pristine Ru(0001), surface Ru atom (bonded to 9 Ru, and to C and Co of the adsorbate; level with the adsorbate-free surface's top heavy atom) beside intact adsorbed Co(CO)3(NO), coverage 0.99 per nm² by PBEsol ΔSCF on r2SCAN+rVV10 geometries (remark: its lab check passed, but had no case like this; partly dissociated, with a bond stretched by over 18%) -> core-level Ru 3d5/2 binding energy (from the Fermi level, calibrated to one measured line) 279.72 eV, core-level Ru 3d5/2 binding-energy shift (relative to the substrate's own line) -0.27 eV